- MnPb2KBr8 in P2/m, no. 10: r2SCAN+U+rVV10 electrons per atom (filled shells, K 3p) 6.0, band centre from the Fermi level (filled shells, K 3p) -12.01 eV, electrons per atom (filled shells, Pb 6s) 1.9, band centre from the Fermi level (filled shells, Pb 6s) -6.63 eV, electrons per atom (filled shells, Pb 6p) 1.4, electrons per atom (filled shells, Mn 3d) 5.2